First-principles data

Cu<sub>3</sub>KP<sub>3</sub>O<sub>8</sub>F<sub>6</sub> in C2/c by r2SCAN+U+rVV10 (remark: the magnetic order is undecided) -> maximum on-site magnetic moment 0.79 μB, μ<sub>0M</sub> 0.13 T, magnetic energy difference ΔE = E<sub>other</sub> − E<sub>FM</sub> (lowest-energy other order) 0.0 meV per magnetic atom